Simulation summary

compound & symmetry & system & method & remark & result \\
\hline
GaP (F-43m) with Zn replacing 3.12% of the Ga atoms (7.7×10²⁰ cm⁻³) & - & neutral dopants arranged periodically, fixed undoped r2SCAN cell, without spin-orbit interaction & TASK on r²SCAN geometries & not checked against measurements & energy of the conduction valley at L relative to the band edge (undoped host) 0.232 eV; change on doping in the energy of the conduction valley at L relative to the band edge -0.007 eV; energy of the conduction valley at Γ relative to the band edge (undoped host) 0.797 eV; change on doping in the energy of the conduction valley at Γ relative to the band edge 0.004 eV \\
Si3N4/GaN (polar faces) & - & Si atom (bonded to 2 N at 1.76 to 1.77 Å and 2 Si at 2.41 to 2.48 Å; 1.8 Å from the defect's centre; 4.5 Å into the amorphous Si3N4 from the interface at the Ga face (0001) of GaN) at an N vacancy (charge -1; 5.1 Å into the amorphous Si3N4 from the interface at the Ga face (0001) of GaN) in a stack & r²SCAN ΔSCF on HSE06 geometries & atoms' shifts narrowly missed their lab check; one small model of the interface; includes a wider rearrangement of the stack; atoms move off their sites; a lower structure may be missing; the frozen core made Si's shifts 12% too large in test molecules & core-level Si 2p binding-energy shift (relative to the same atom without the defect) -1.69 eV \\
heavily oxygen-doped AlN (P63mc, 6.25% of the nitrogen replaced, 3.0×10²¹ dopant atoms/cm³) & - & neutral dopants arranged periodically, fixed undoped r2SCAN cell, without spin-orbit interaction & LAK on r²SCAN geometries & the same calculation in HSE06 missed its lab check & theoretical change in the band gap (undoped host with as many electrons in jellium) -0.091 eV \\
Ru & P63/mmc, No. 194 & random substitution of ruthenium by niobium, 12.0 defects per 100 lattice sites & PBEsol & - & density 12.1 g/cm³; volume change from the perfect crystal with as many sites (uncertain by 0.5 points or more) 4.0 % \\
Sc-substituted polar orthorhombic Hf0.25Zr0.75O2 with Sc on 12.5% of cation sites and 3.12% of the O sites vacant to compensate it & - & zero stress, one Zr21Hf7Sc4O62 special quasirandom structure (SQS) & PBEsol & not checked against measurements & lattice constant a 5.215 Å; lattice constant b 5.045 Å; lattice constant c 5.083 Å \\
WN & Pm-3m, No. 221 & O at an interstitial site, O_N plus the kicked-out N atom, p_H2O = p_H2 = 1 bar, competing compounds not considered & r²SCAN+rVV10 on rescaled r²SCAN geometries & not checked against measurements; the lowest interstitial has a host atom off its site, which may take a high barrier to reach; in the undisturbed crystal it would dissolve less, bind to vacancies much more strongly and perhaps move faster; beyond the dilute limit, so only a formal value & log10 of the solubility in O atoms per host atom (800 °C) -1.8 \\
a-InGaZnO (In:Ga:Zn = 1:2:1) & - & O atom (bonded to 1 In, 2 Ga and 1 Zn at 1.88 to 2.34 Å), melt-quench model no. 8, without defects & HSE06 on r²SCAN geometries & such values missed their lab check; a learned potential made the glass & quadrupole coupling C_Q of ¹⁷O 3.52 MHz \\
CoSi-on-CoSi(100) thermal ALD (Co/Si-terminated starting surface, Co2(CO)8 pulse then SiH4 pulse) & - & doses: 10 Pa for 2 s then 100 Pa for 10 s, with 5 s purges & a mean-field microkinetic model on RPBE//rev-vdW-DF2 (worse than guessing on published processes) & this model missed its lab check; growth from the precursor alone may be false; the model has no sink for the precursor's carbon, so any that stays limits growth; unlimited, CVD-like growth from an endless supply of gas, off the film's composition & net Co growth per cycle (100 °C) 42 atoms/nm²; net Si growth per cycle (100 °C) 83 atoms/nm²; net Co growth per cycle (200 °C) 30000 atoms/nm²; net Si growth per cycle (200 °C) 59000 atoms/nm² \\
Si(100)-(2×1), with one OH and one H on each dimer, and every OH on the same side of the row & - & I atom (bonded to Ti; one of 4 alike) of intact adsorbed TiI4, coverage 0.85 per nm² & r²SCAN ΔSCF on r²SCAN+rVV10 geometries & its lab check passed, but had no case like this; the surface is metastable, as it has a lower form; less sure, as electrons probably drifted into a level that the hole pulls down & core-level I 3d5/2 binding energy (from the vacuum level of the adsorbate-free surface, calibrated to one measured line) 624.12 eV \\
wurtzite ZnO & - & N substitutional on O paired with a S substitutional on O, charge +2, spin 1/2, about C1 symmetry, nucleus: O with 4 Zn at 1.96 to 1.99 Å, 3.05 Å from the atom with the most spin & HSE06 & - & net p spin on the atom (in its PAW sphere) 0.021 electrons \\
Ge(100)-(2×1), with one H on each dimer atom & - & etch step (*Ge)2(*GeH)Ge(NH2) + HCl(g) → (*Ge)2GeCl(NH2) + *GeH2 (HCl breaking the Ge-Ge dimer bond), 1.28 nm² cell & HSE06-D3(BJ)//r²SCAN+rVV10 & r2SCAN+rVV10 missed its lab check on barriers; a higher saddle may lie on the way; a proton is already shared or passed in the adsorbed state & activation barrier (from the adsorbed state) 1.90 eV \\
wurtzite AlN & P63mc & Hf on Al's site next to Ti on Al's site, charge 0, spin 1, about C1 symmetry, nucleus: N with 2 Al at 1.82 to 1.85 Å, 1 Hf at 2.02 Å and 1 Ti at 2.02 Å, 2.02 Å from the atom with the most spin & DD-PBE0 on HSE06 geometries & - & isotropic ¹⁴N hyperfine coupling a -2.15 MHz; axial ¹⁴N hyperfine coupling b (A∥ = a + 2b) -0.95 MHz; net spin on the atom (in its Voronoi cell) 0.072 electrons \\